At the AM05 level, Nb6AlGa in Pm-3, #200 shows a computed band gap of 0.00 eV.